Computed values

## BaMgS2 (Cmcm)
r2SCAN results
remark: without LO-TO splitting
ω_max(Γ): 411 1/cm